DFT results

[DFT-HSE06] ZnSiP0.5As1.5 in #122, chemically disordered alloy: calculated electronic band gap = 1.76 eV
[DFT-r2SCAN] monoclinic YO(OH), neutral O vacancy (V_O), 2e site (0.75, 0.25, 0.94), under O-rich conditions: formation energy before geometry optimization = 5.54 eV, change in net magnetic moment = 0.0 μB
[r²SCAN with HSE06 band edges] Na2CuH3 in #64, Mg-on-Cu substitution (Mg_Cu): no-phonon line energy for hole trapping by the defect in charge state 0 = 2.65 eV, Franck–Condon relaxation energy on hole trapping by the 0 charge state = 0.93 eV, avg. phonon energy (h⁺ capture at q = 0) = 104 meV, lower bound on the HR factor for hole capture at charge 0 = 8.9, classical hole capture barrier (q = 0) = 0.79 eV, free-to-bound emission peak (radiative hole capture, initial q = 0) = 1.72 eV
[DFT-HSE06] CdO in #225, F-on-O substitution (F_O): (+1/0) defect level above the top of the valence band = 0.90 eV, (+1/0) defect level below the bottom of the conduction band = 0.00 eV
[DFT-r2SCAN] Ta5Al3C in #193, (0001) surface, terminated by half a layer of Ta2C, with Ta3Al3 beneath: work function Φ = 3.66 eV
[DFT-r2SCAN] scheelite-type LaAsO4, (101) surface, La-terminated, with O beneath: specific surface energy = 1.00 J m-2
[DFT-r2SCAN] LaRh2B2C in #139, (001) surface, B-terminated, with 2 Rh beneath: work function Φ = 5.54 eV
[DFT-r2SCAN] SrFe2OS2 in #59, (021) surface, S-terminated, with FeO, S and Fe beneath, from the bulk band edges: EA = 3.66 eV